{"compound": "Co2WSi2", "space_group": "Fmmm", "method": "MACE-MPA-0 (machine-learned potential)", "V/N [Å^3/atom]": 11.6}
{"compound": "AgCuTlInSe4", "space_group": "I-4", "method": "PBEsol", "Voigt–Reuss–Hill shear modulus [GPa]": 16.51, "VRH Young's modulus [GPa]": 45.07, "highest Γ-point phonon frequency of the simulation cell [cm-1]": 208.7, "energy of mixing ΔE_mix (reference states: AgCuIn2Se4 and AgCuTl2Se4, both in space group I-42m) [meV atom⁻¹]": 0.634, "polycrystalline Poisson's ratio ν (Hill average)": 0.365, "aggregate compressional wave velocity VP [km/s]": 3.480}
{"compound": "Zn2HgSe2Te", "space_group": "Cm, monoclinic", "system": "+0.75% shear strain between [100] and [010]", "method": "LDA", "E_strain [meV atom⁻¹]": 0.080, "tangential stress [GPa]": 0.147}
{"compound": "Co2HfGa", "space_group": "P4/mmm, tetragonal", "system": "+3% biaxial strain in the (001) plane", "method": "HSE06", "remark": "doubtful: the cells may be in different spin or electronic states, so their differences needn't come from the stated change; without LO-TO splitting", "ω_max(Γ) [cm-1]": 245}
{"compound": "lithium zinc arsenide (LiZnAs)", "space_group": "R-3m, rhombohedral", "method": "r2SCAN+rVV10", "electron band mass [m₀]": 0.11}
{"compound": "PtIr3Ge2Si2", "space_group": "Amm2", "method": "SevenNet-0 (machine-learned potential)", "ΔHf [eV per atom]": -0.45}
{"compound": "Fe2Ga2S5", "space_group": "P-3m1", "system": "+2.4% uniaxial strain along [11-20]", "method": "PBEsol+SOC", "remark": "not the ground state", "mean density of states in a window of roughly ±0.2 eV centred on EF [states/eV per atom]": 0.799, "maximum local spin moment [μB]": 3.262, "largest magnitude of the atomic orbital moment μL [μB]": 0.107}
{"compound": "CuCdHgAs2O8", "space_group": "P1, triclinic", "method": "SevenNet-l3i5 (machine-learned potential)", "V/N [Å^3/atom]": 14.8}
{"compound": "Nb6TaAl", "space_group": "Cmmm, orthorhombic", "method": "PBEsol", "bulk elastic modulus [GPa]": 177}
{"compound": "Ca3Zn3BiP2H3", "space_group": "R3, rhombohedral", "method": "r2SCAN", "total (electronic + ionic) dielectric constant": 19.1}
{"compound": "Re2MoS4Se2", "space_group": "P-6m2", "method": "rVV10", "mean density of states in a window of roughly ±0.2 eV centred on EF [states/eV per atom]": 0.646, "electron spin polarization in an energy window around EF [%]": 4.24, "maximum local spin moment [μB]": 0.103}
{"compound": "Sr2Al2O5", "space_group": "C2/m, monoclinic", "method": "MACE-MPA-0 (machine-learned potential)", "bulk elastic modulus [GPa]": 105}
{"compound": "ZrSi2-type hafnium digermanide", "system": "+0.75% biaxial strain in the (001) plane", "method": "HISS", "mean density of states in a window of roughly ±0.2 eV centred on EF [states/eV per atom]": 0.240, "E_strain [meV atom⁻¹]": 1.367, "average of the two in-plane principal stresses (tension taken as positive) [GPa]": 1.759}
{"compound": "OsGaIn", "space_group": "I4mm", "method": "PBEsol", "elastic stiffness constant C44 [GPa]": 117.1, "polycrystalline Poisson's ratio ν (Hill average)": 0.269, "aggregate compressional wave velocity VP [km/s]": 4.600, "polycrystalline transverse sound velocity [km/s]": 2.588, "elastic Debye temperature θD [K]": 338.9}
{"compound": "ZrCo3Al2", "space_group": "P4/mmm", "method": "EAM (force field)", "highest Γ-point phonon frequency of the simulation cell [cm-1]": 320.2}
{"compound": "NaSr2AcTe2Se2", "space_group": "P2/m, monoclinic", "method": "PBEsol", "ΔHf [eV per atom]": -1.69}
{"compound": "Ca2Zn3", "space_group": "Immm, orthorhombic", "method": "PBEsol", "mean density of states in a window of roughly ±0.2 eV centred on EF [states/eV per atom]": 0.579, "Voigt–Reuss–Hill shear modulus [GPa]": 25.87, "VRH Young's modulus [GPa]": 65.22, "ħω_p (directional average) [eV]": 4.819, "orientation-averaged ρλ product [10⁻¹⁶ Ω m²]": 13.12, "polycrystalline Poisson's ratio ν (Hill average)": 0.260}
{"compound": "Cd5SSe2Te2", "space_group": "R3m, rhombohedral", "system": "on the lattice of Hg5SSe2Te2", "method": "M05", "calculated smallest direct gap [eV]": 1.974}
{"compound": "BeCdGeSO3", "space_group": "P1", "method": "PBEsol", "ΔHf [eV per atom]": -1.55}
{"compound": "LiRhAl2", "space_group": "Fm-3m, cubic", "method": "r2SCAN", "mean density of states in a window of roughly ±0.2 eV centred on EF [states/eV per atom]": 0.349, "average Fermi velocity [10⁵ m/s]": 8.638, "ħω_p (directional average) [eV]": 7.353, "orientation-averaged ρλ product [10⁻¹⁶ Ω m²]": 8.344}
{"compound": "CrNi5", "space_group": "P-62m, hexagonal", "method": "HSE06", "calculated band gap Eg [eV]": 0.00}
{"compound": "Mg6SO3Se2", "space_group": "P1, triclinic", "system": "+3% biaxial strain in the (100) plane, other dimensions held", "method": "SevenNet-0 (machine-learned potential)", "E_strain [meV atom⁻¹]": 15.17, "average of the two in-plane principal stresses (tension taken as positive) [GPa]": 4.215}
{"compound": "La2PdCu", "space_group": "P4/mmm, tetragonal", "method": "AM05", "mean density of states in a window of roughly ±0.2 eV centred on EF [states/eV per atom]": 1.024, "average Fermi velocity [10⁵ m/s]": 3.914}
{"compound": "MgAgCl3", "space_group": "R-3", "system": "+4.5% biaxial strain in the (0001) plane, other dimensions held", "method": "r2SCAN", "E_strain [meV atom⁻¹]": 20.29, "average of the two in-plane principal stresses (tension taken as positive) [GPa]": 2.607}